## hydroxylated monoclinic HfO2(-111), with 2.3 terminal OH and 2.3 bridging OH per nm², W atom (in Cl4W; bonded to 4 Cl, and to 2 O of the surface) of the adsorbed product of the step O-H* + WCl5 → O-WCl4* + HCl, coverage 0.76 per nm²
HSE06 ΔSCF on r²SCAN+rVV10 geometries results
remark: its lab check passed, but had no case like this; its calibration, in a metal, may not carry over; the product may have lower forms; about the mean of a spin-split line; less sure for a transition metal in a compound
W 4f7/2 binding energy (referenced to the vacuum level of the adsorbate-free surface, calibrated to one measured line): 39.84 eV